Computed values

| Formula | Symmetry | System | Theory | Remark | Result |
|---|---|---|---|---|---|
| single gas-phase pair of neutral C and Al atoms | - | most stable electronic state found, E = 0 for the dissociated atoms | scalar-relativistic LDA | not checked against measurements | interaction potential at an internuclear distance of 0.07 Å 10145.2 eV; interaction potential at an internuclear distance of 0.1 Å 6029.1 eV; interaction potential at an internuclear distance of 0.125 Å 4233.0 eV; interaction potential at an internuclear distance of 0.15 Å 3122.6 eV; interaction potential at an internuclear distance of 0.2 Å 1893.3 eV; interaction potential at an internuclear distance of 0.25 Å 1253.2 eV |
| Ta2N | P-3m1 | r2SCAN structure | r2SCAN + spin-orbit coupling | - | v_F (Fermi-surface average) 7.89 ×10⁵ m/s |
| zincite (zinc(II) oxide) | - | nitrogen-on-oxygen substitution neighboring a nitrogen-on-oxygen substitution, charge +1, spin 1/2, about C1 symmetry, nucleus: O with 4 Zn at 1.92 to 1.98 Å, 3.82 Å from the atom with the most spin | HSE06 | this charge is never the stable one; the sign means little, as η is near 1 | quadrupolar coupling constant χ of oxygen-17 0.91 MHz; asymmetry parameter η 0.91 |
| monoclinic hafnia | - | magnesium-on-hafnium substitution, charge -1, spin 1/2, about C1 symmetry, nucleus: O with 3 Hf at 2.04 to 2.18 Å, 2.71 Å from the atom with the most spin | PBEsol on HSE06 geometries | this charge is never the stable one; the sign means little, as η is near 1 | quadrupolar coupling constant χ of oxygen-17 1.15 MHz |
| α-cristobalite SiO2 (101) with silanol number α_OH = 4.9 nm⁻² (single silanols) | - | N atom (in C16H41N4Nb; bonded to H, 2 C and Nb; donating an H bond to O; N-C 1.49 Å, N-Nb 2.38 Å) of reacted Nb(NtBu)(NEt2)3 (turned into C16H41N4Nb (with H2 from the slab, on O)), surface coverage 0.61 nm⁻² | PBEsol ΔSCF on r2SCAN+rVV10 geometries | its lab check passed, but had no case like this; other products may be lower | N 1s core ionization energy (relative to the vacuum level of the surface with no adsorbate, calibrated using one experimental peak) 405.55 eV |
| first intermediate on the Si–N cleavage pathway for HF2⁻ attack on the SiN_x model cluster Si(OH)3-NHSiF3 in water | - | 3 further explicit waters, etchant at 1 mol/L, associative path; at this point: adduct | ωB97M-V/SMD//B3LYP-D4 | - | Si-N WBO (bond to leaving group) 0.68; intrinsic atomic orbital (IAO) charge on the Si center 1.89 e; q_IAO(leaving N) -1.22 e; Wiberg index of the Si–F bond just formed 0.46 |
| the reaction BHBr2* → BHBr* + Br* on Mo(111) | - | - | harmonic transition-state theory on rev-vdW-DF2 | this method missed its lab check on barriers; a reactant or product has no intact minimum; further bonds break past the saddle | log10 k_fwd (s⁻¹) at 200 °C 12.4; log10 k_fwd (s⁻¹) at 300 °C 12.4; log10 k_fwd (s⁻¹) at 400 °C 12.5; log10 of the reaction probability per incident gas molecule at 300 °C 0.0 |
| Ti2InC | P63/mmc | r2SCAN structure | LAK + Boltzmann transport with a constant mean free path | the same calculation in r2SCAN missed its lab check; the mean Hall coefficient's sign depends on the scattering that is assumed; so anisotropic that a polycrystal's value can lie far from the mean | ordinary R_H (B ∥ a, B → 0, 295 K) -2.65 ×10⁻¹⁰ m³/C; ordinary Hall coefficient R_0 in the low-field limit (T = 295 K, H ∥ c, negative for electrons) 2.97 ×10⁻¹⁰ m³/C; directionally averaged low-field Hall coefficient R_0 at T = 295 K -0.774 ×10⁻¹⁰ m³/C |
| amorphous multicomponent oxide with In, Ga and Zn cations in a mole ratio of 1:4:1 | - | In atom (bonded to 6 O; 3.94 Å from the defect) at interstitial H (charge +1; as a hydroxyl; nearest metals Ga at 2.4 Å, Ga at 2.5 Å, Ga at 2.6 Å, Ga at 2.6 Å and In at 2.7 Å) | r²SCAN | such values missed their lab check, which had only other elements; a learned potential made the glass; the sign means little, as η is near 1 | ¹¹⁵In NMR quadrupolar coupling parameter C_Q 179 MHz; electric field gradient asymmetry parameter 0.98 |
| amorphous multicomponent oxide with In, Ga and Zn cations in a mole ratio of 1:3:2 | - | Zn atom (bonded to 5 O at 1.88 to 2.29 Å), pristine, quenched model 2 | LAK on r2SCAN geometries | such values missed their lab check; a learned potential made the glass | zinc-67 quadrupolar coupling C_Q -26.6 MHz |
| tetragonal (P42/nmc) Hf0.5Zr0.5O2 with Ga on 12.5% of the cation sites and compensating vacancies on 3.12% of the O sites | - | stress-free, one quasi-random Hf14Zr14Ga4O62 cell | r2SCAN+rVV10 | this method missed its lab check; the tetragonal cell is distorted, and is tetragonal only on average | total energy relative to the ferroelectric orthorhombic phase (Pca21) -34.7 meV per formula unit |
| (001)-oriented Si with an otherwise Cl-saturated 2×1 surface reconstruction | - | reaction CH3* + H* → CH4(g) (recombinative desorption) at the two atoms of one dimer (Si-CH3 and Si-H), lateral cell size 2.36 nm² | r2SCAN+rVV10 | the reference surface relaxed to a lower form | TS bond length of the new C-H bond 1.38 Å; saddle-point distance R(Si···C) of the bond broken in the reaction 2.10 Å; saddle-point distance R(Si···H) of the bond broken in the reaction 1.99 Å; lower bound on the imaginary barrier frequency ω‡ 1202 cm⁻¹ |
| amorphous indium-gallium oxide (1:5 In:Ga) | - | Ga atom (neighbours O at 1.90, 1.90, 1.97, 1.99 and 2.02 Å; nearest metal Ga at 2.88 Å; 5.86 Å from the defect) at an O vacancy holding one H (charge 0; as H on metal; the missing O was bonded to 3 Ga; nearest metals Ga at 1.7 Å, Ga at 1.9 Å, Ga at 2.2 Å, In at 3.1 Å and Ga at 3.4 Å) | LAK on r2SCAN geometries | a learned potential made the glass; this form is never the stable one in HSE06 | s-like net spin within the atom's PAW radius 0.008 electrons; p-orbital spin population in the atom's PAW sphere 0.007 electrons; d contribution to the atomic spin moment inside the PAW sphere 0.001 electrons |
| gas-phase reaction Sb(NMe2) → Sb + NMe2 | - | - | ωB97M-V//PBE0-D3(BJ) | not checked against measurements; a ground state's spin is unsure | enthalpy of bond dissociation at 298 K 184.5 kJ mol⁻¹; Δ_rG (298 K, 1 bar) 149 kJ mol⁻¹; Δ_rG (500 K, 1 bar) 125 kJ mol⁻¹; Δ_rG (700 K, 1 bar) 101 kJ mol⁻¹ |
| Al–Si co-doped polar o-phase Hf0.5Zr0.5O2 (Pca2_1) with Al on 6.25% and Si on 3.12% of cation sites, compensated by vacancies on 1.56% of O sites | - | zero stress, single Zr15Hf14Al2SiO63 SQS, single domain, axis 1 ∥ long axis, axis 3 ∥ P (fluorite reference) | PBEsol | not checked against measurements | piezoelectric tensor component e33 -1.57 C m⁻²; piezoelectric tensor component e31 -1.77 C m⁻²; piezoelectric tensor component e32 -1.65 C m⁻²; piezoelectric tensor component e15 -0.47 C m⁻²; piezoelectric tensor component e24 0.89 C m⁻² |
| amorphous Al2O3 surface at a coverage of 7.2 OH per nm² | - | surface O atom (bonded to 3 Al; accepting an H bond from O; 2.9 Å below the adsorbate-free surface's top heavy atom) beside intact adsorbed WOCl4, surface coverage 0.90 nm⁻² | HSE06 ΔSCF on r2SCAN+rVV10 geometries | its lab check passed, but had no case like this; one small patch, and a learned potential made the glass; the surface is metastable, as it has a lower form; a bond of the surface opens | O 1s core ionization energy (relative to the vacuum level of the surface with no adsorbate, calibrated using one experimental peak) 535.82 eV; O 1s core-level shift with respect to the substrate line -0.17 eV |